[HSE06 with spin-orbit coupling] Ge3C6O6N2H14 [P21212]: HSE06+SOC band gap = 5.55 eV, HSE06 spin splitting at the valence band maximum = 4 meV, HSE06 spin splitting at the conduction band minimum = 0.000 meV, HSE06 k-linear spin-splitting coefficient at the CBM = 0.00 eV Å, Rashba character of the spin texture around the conduction band minimum in HSE06 = 0.00 %, valley splitting energy at the top of the valence band with the HSE06 hybrid functional = 0.000 meV